DFT results

crystal  space group  system  theory  result
ordered W₀.₅Mo₀.₅Se₂  Pmma, orthorhombic  two-dimensional (2D) nanosheet, thickness 1 layer  PBE+D3(BJ)  mean distance to the nearest neighbour 2.534 Å; height between the outermost atoms 3.363 Å; lattice constant a 3.286 Å; lattice constant b 5.692 Å
In₂GaAs₂Sb  P3m1, trigonal  Mg-for-Ga substitution (Mg_Ga), 1/4 substitution  DFT (LDA)  density of states within about 0.4 eV of the Fermi level 0.129 states/eV per atom
WNi  P4/mmm  (110) surface, 9.4 Å film  DFT-PBEsol  computed band gap 0.00 eV
SnNbVS₆  Cm, monoclinic  two-dimensional (2D) nanosheet, thickness 1 layer  DFT-r2SCAN  net magnetic moment 0.21 μB/atom